An ordered alloy with Se on 1 of 16 Si sites in Si (Fd-3m) (neutral Si15Se cell of symmetry F-43m, in shear on (111) along [11-2], other stresses relaxed) was studied in DFT (r2SCAN), where its deformation energy (37.6% strain in shear) equals 218.4 meV atom⁻¹, its deformation energy (38.5% strain in shear) equals 226.0 meV atom⁻¹ and its deformation energy (39.4% strain in shear) equals 233.5 meV atom⁻¹.